DFT results

When MoO2Cl2 adsorbed on a full inhibitor layer of butylphosphonic acid (bound by BuPO3H2 + OH* → PC4H10O3* + H2O; 4.5 per nm²), less one molecule per cell, on hydroxylated monoclinic ZrO2(-111) with 4.5 bridging OH nm⁻² (lateral cell area 1.33 nm², under 10 Pa of gas) is calculated with transition-state theory on optB88-vdW//r2SCAN+rVV10 (remark: not checked against measurements; the reference layer relaxed to a lower form; with estimated vibrations), the log10(θ) at adsorption-desorption equilibrium for the intact molecule, 400 °C, reactions ignored is -9.4. We ran transition-state theory on r2SCAN+rVV10 on MoO2Cl2 adsorbed on a full inhibitor layer of pyridine (bound by pyridine → pyridine*; 2.5 per nm²) on Ru (0001), bare (lateral cell area 1.57 nm², under 10 Pa of gas) (remark: not checked against measurements; the inhibitors move aside, over an unknown barrier; with estimated vibrations) and found that its log10(θ) at adsorption-desorption equilibrium for the intact molecule, 400 °C, reactions ignored is 0.0. We ran transition-state theory on r2SCAN+rVV10 on tetrakis(dimethylamido)hafnium adsorbed on a full inhibitor layer of butylphosphonic acid (bound by BuPO3H2 → PC4H10O3* + ½ H2; 5.6 per nm²) on bare TiN(100) (1.78 nm² cell, gas at 10 Pa) (remark: not checked against measurements; its electronic state is in doubt; with estimated vibrations) and found that its log10(θ) at adsorption-desorption equilibrium for the intact molecule, 250 °C, reactions ignored is -10.7. When Ge2H6 adsorbed on a-SiO2 slab with 4.1 surface OH per nm² (lateral cell area 1.45 nm², under 10 Pa of gas) is calculated with transition-state theory on r2SCAN+rVV10 (remark: not checked against measurements; one patch of a glass that a learned potential made; the slab has a lower form), the log10(θ) at adsorption-desorption equilibrium for the intact molecule, 250 °C, reactions ignored is -7.4. When H2 adsorbed on a full inhibitor layer of HCOOH (bound by HCOOH + OH* → CHO2* + H2O; 4.5 per nm²) on a-Al2O3 slab with 7.2 surface OH per nm² (lateral cell area 1.11 nm², under 10 Pa of gas) is calculated with transition-state theory on r2SCAN+rVV10 (remark: this method missed its lab check on layers' densities and losses; one patch of a glass that a learned potential made; the slab has a lower form), the log10(θ) at adsorption-desorption equilibrium for the intact molecule, 250 °C, reactions ignored is -7.9. We ran transition-state theory on rev-vdW-DF2//r2SCAN+rVV10 on bis(ethylcyclopentadienyl)ruthenium adsorbed on a full inhibitor layer of HCOOH (bound by HCOOH → CHO2* + ½ H2; 6.7 per nm²), less one molecule per cell, on Cu (111), bare (lateral cell area 1.48 nm², under 10 Pa of gas) (remark: not checked against measurements; with estimated vibrations) and found that its log10(θ) at adsorption-desorption equilibrium for the intact molecule, 250 °C, reactions ignored is -7.1. We ran transition-state theory on rev-vdW-DF2//r2SCAN+rVV10 on butanoic acid adsorbed on a-HfO2 slab with 6.7 surface OH per nm² (lateral cell area 1.19 nm², under 10 Pa of gas) (remark: not checked against measurements; one patch of a glass that a learned potential made) and found that its log10(θ) at adsorption-desorption equilibrium for the intact molecule, 250 °C, reactions ignored is -1.9. When Mo(CO)6 adsorbed on a full inhibitor layer of pyrrole (bound by pyrrole → C4H4N* + ½ H2; 4.7 per nm²), less one molecule per cell, on W (110), bare (lateral cell area 1.48 nm², under 10 Pa of gas) is calculated with transition-state theory on rev-vdW-DF2//r2SCAN+rVV10 (remark: not checked against measurements; with estimated vibrations), the log10(θ) at adsorption-desorption equilibrium for the intact molecule, 250 °C, reactions ignored is -8.0. We ran transition-state theory on optB88-vdW//r2SCAN+rVV10 on H2 adsorbed on a full inhibitor layer of (dimethylamino)trimethylsilane (bound by SiMe3(NMe2) + H* → SiC3H9* + C2H7N; 2.7 per nm²) on amorphous MoO3 with 4.1 OH per nm² (a model of molybdenum's native oxide) (1.46 nm² cell, gas at 10 Pa) (remark: r2SCAN+rVV10 missed its lab check on layers' densities and losses; one patch of a glass that a learned potential made) and found that its log10(θ) at adsorption-desorption equilibrium for the intact molecule, 250 °C, reactions ignored is -9.0. We ran transition-state theory on rev-vdW-DF2//r2SCAN+rVV10 on MoO2Br2 adsorbed on a full inhibitor layer of acetic acid (bound by AcOH + NH2* → C2H3O2* + NH3; 4.3 per nm²), less one molecule per cell, on a-Si3N4 surface bearing 4.3 NH2 groups and 4.3 NH groups per nm² (lateral cell area 1.16 nm², under 10 Pa of gas) (remark: not checked against measurements; one patch of a glass that a learned potential made; the slab has a lower form; with estimated vibrations) and found that its log10(θ) at adsorption-desorption equilibrium for the intact molecule, 400 °C, reactions ignored is -5.8. When MoCl5 adsorbed on a full inhibitor layer of trimethoxy(propyl)silane (bound by Si(nPr)(OMe)3 → SiC6H15O3* + ½ H2; 1.8 per nm²) on Pt (111), bare (lateral cell area 1.67 nm², under 10 Pa of gas) is calculated with transition-state theory on r2SCAN+rVV10 (remark: not checked against measurements; it binds more strongly between the inhibitors; the adsorbed precursor is ionized, so this holds only at about one per cell; with estimated vibrations), the log10(θ) at adsorption-desorption equilibrium for the intact molecule, 400 °C, reactions ignored is -2.4. We ran transition-state theory on HSE06-D3(BJ)//r2SCAN+rVV10 on SiH3Cl adsorbed on bare (100)-oriented Si0.5Ge0.5 surface reconstructed into a p(2×2) pattern of tilted dimers (lateral cell area 1.22 nm², under 10 Pa of gas) (remark: not checked against measurements; one random arrangement of the alloy) and found that its log10(θ) at adsorption-desorption equilibrium for the intact molecule, 250 °C, reactions ignored is -6.0.